First-principles data

monoclinic yttrium orthotantalate [P2₁/c] was studied in r2SCAN+SOC, where its spin splitting ΔEVB equals 0.00 meV, its valence-band linear Rashba/Dresselhaus spin-splitting coefficient equals 0.00 eV Å, its conduction-band spin splitting equals 0.00 meV and its conduction-band spin-splitting coefficient α equals 0.00 eV Å. rhombohedral C₁₈H₄₈Si₄Sn [R3] was studied in r2SCAN+SOC, where its spin splitting ΔEVB equals 86 meV and its conduction-band spin splitting equals 0.00 meV. triclinic C₃H₄N₄ [P-1] was studied in r2SCAN+SOC, where its spin splitting ΔEVB equals 0.00 meV, its valence-band linear Rashba/Dresselhaus spin-splitting coefficient equals 0.00 eV Å, its conduction-band spin splitting equals 0.00 meV and its conduction-band spin-splitting coefficient α equals 0.00 eV Å. trigonal Na₄Mg(SCN)₆ [P-31c] was studied in r2SCAN+SOC, where its spin splitting ΔEVB equals 0.00 meV, its valence-band linear Rashba/Dresselhaus spin-splitting coefficient equals 0.00 eV Å, its conduction-band spin splitting equals 0.00 meV and its conduction-band spin-splitting coefficient α equals 0.00 eV Å. Within r2SCAN+SOC, cubic Fr₂KTlCl₆ [Fm-3m] is found to have a spin splitting ΔEVB of 0.00 meV, a valence-band linear Rashba/Dresselhaus spin-splitting coefficient of 0.00 eV Å, a conduction-band spin splitting of 0.00 meV and a conduction-band spin-splitting coefficient α of 0.00 eV Å. monoclinic TlHgBrF₂ [P2₁/m] was studied in r2SCAN+SOC, where its spin splitting ΔEVB equals 0.00 meV, its valence-band linear Rashba/Dresselhaus spin-splitting coefficient equals 0.00 eV Å, its conduction-band spin splitting equals 0.00 meV and its conduction-band spin-splitting coefficient α equals 0.00 eV Å. CsK2AgCl4 [Cmcm] was studied in r2SCAN+SOC, where its spin splitting ΔEVB equals 0.00 meV, its valence-band linear Rashba/Dresselhaus spin-splitting coefficient equals 0.00 eV Å, its conduction-band spin splitting equals 0.00 meV and its conduction-band spin-splitting coefficient α equals 0.00 eV Å. Within r2SCAN+SOC, orthorhombic TlCaRhF₆ [Imma] is found to have a spin splitting ΔEVB of 0.00 meV, a valence-band linear Rashba/Dresselhaus spin-splitting coefficient of 0.00 eV Å, a conduction-band spin splitting of 0.00 meV and a conduction-band spin-splitting coefficient α of 0.00 eV Å. Within r2SCAN+SOC, K4U5O15(TeO3)2 [P-1] is found to have a spin splitting ΔEVB of 0.00 meV, a valence-band linear Rashba/Dresselhaus spin-splitting coefficient of 0.00 eV Å, a conduction-band spin splitting of 0.00 meV and a conduction-band spin-splitting coefficient α of 0.00 eV Å. Within r2SCAN+SOC, In2Sn2S5 [C2/m] is found to have a spin splitting ΔEVB of 0.00 meV, a valence-band linear Rashba/Dresselhaus spin-splitting coefficient of 0.00 eV Å, a conduction-band spin splitting of 0.00 meV and a conduction-band spin-splitting coefficient α of 0.00 eV Å. Within r2SCAN+SOC, tetragonal Rb₂SnTe₅ [I4/mcm] is found to have a spin splitting ΔEVB of 0.00 meV, a valence-band linear Rashba/Dresselhaus spin-splitting coefficient of 0.00 eV Å, a conduction-band spin splitting of 0.00 meV and a conduction-band spin-splitting coefficient α of 0.00 eV Å. Cs2CeAg2Se4 [C2/m] was studied in r2SCAN+SOC, where its spin splitting ΔEVB equals 0.00 meV, its valence-band linear Rashba/Dresselhaus spin-splitting coefficient equals 0.00 eV Å, its conduction-band spin splitting equals 0.00 meV and its conduction-band spin-splitting coefficient α equals 0.00 eV Å. Within r2SCAN+SOC, Cu3TaSe2S2 [Cmm2] is found to have a spin splitting ΔEVB of 3 meV, a valence-band linear Rashba/Dresselhaus spin-splitting coefficient of 0.10 eV Å, a conduction-band spin splitting of 21 meV and a conduction-band spin-splitting coefficient α of 0.32 eV Å. rhombohedral NaInS₂ [R-3m] was studied in r2SCAN+SOC, where its spin splitting ΔEVB equals 0.00 meV, its valence-band linear Rashba/Dresselhaus spin-splitting coefficient equals 0.00 eV Å, its conduction-band spin splitting equals 0.00 meV and its conduction-band spin-splitting coefficient α equals 0.00 eV Å. Within r2SCAN+SOC, C9H20Br5N [I-4] is found to have a spin splitting ΔEVB of 8 meV, a valence-band linear Rashba/Dresselhaus spin-splitting coefficient of 0.09 eV Å and a conduction-band spin splitting of 0.00 meV. monoclinic C₄H₄N₄Cl₂ [P2₁/c] was studied in r2SCAN+SOC, where its spin splitting ΔEVB equals 0.00 meV, its valence-band linear Rashba/Dresselhaus spin-splitting coefficient equals 0.00 eV Å, its conduction-band spin splitting equals 0.00 meV and its conduction-band spin-splitting coefficient α equals 0.00 eV Å. Ba3Sc2F12 [P4/mbm] was studied in r2SCAN+SOC, where its spin splitting ΔEVB equals 0.00 meV, its valence-band linear Rashba/Dresselhaus spin-splitting coefficient equals 0.00 eV Å, its conduction-band spin splitting equals 0.00 meV and its conduction-band spin-splitting coefficient α equals 0.00 eV Å. NaIrCdH6 [F-43m] was studied in r2SCAN+SOC, where its spin splitting ΔEVB equals 15 meV and its conduction-band spin splitting equals 0.00 meV. Within r2SCAN+SOC, orthorhombic Al₅O₆(BO₃) [Cmc2₁] is found to have a spin splitting ΔEVB of 1 meV and a conduction-band spin splitting of 0.00 meV. monoclinic Na₂AcNpO₆ [P2₁/c] was studied in r2SCAN+SOC, where its spin splitting ΔEVB equals 0.00 meV, its valence-band linear Rashba/Dresselhaus spin-splitting coefficient equals 0.00 eV Å, its conduction-band spin splitting equals 0.00 meV and its conduction-band spin-splitting coefficient α equals 0.00 eV Å. monoclinic Pb₃Te₂At₂ [C2/m] was studied in r2SCAN+SOC, where its spin splitting ΔEVB equals 0.00 meV, its valence-band linear Rashba/Dresselhaus spin-splitting coefficient equals 0.00 eV Å, its conduction-band spin splitting equals 0.00 meV and its conduction-band spin-splitting coefficient α equals 0.00 eV Å. monoclinic BaBr₂·2H₂O [C2/c] was studied in r2SCAN+SOC, where its spin splitting ΔEVB equals 0.00 meV, its valence-band linear Rashba/Dresselhaus spin-splitting coefficient equals 0.00 eV Å, its conduction-band spin splitting equals 0.00 meV and its conduction-band spin-splitting coefficient α equals 0.00 eV Å. hexagonal germanium monoselenide was studied in r2SCAN+SOC, where its spin splitting ΔEVB equals 10 meV, its valence-band linear Rashba/Dresselhaus spin-splitting coefficient equals 0.12 eV Å and its conduction-band spin splitting equals 3 meV. Within r2SCAN+SOC, C15H15MnN4O5 [P-1] is found to have a spin splitting ΔEVB of 0.00 meV, a valence-band linear Rashba/Dresselhaus spin-splitting coefficient of 0.00 eV Å, a conduction-band spin splitting of 0.00 meV and a conduction-band spin-splitting coefficient α of 0.00 eV Å.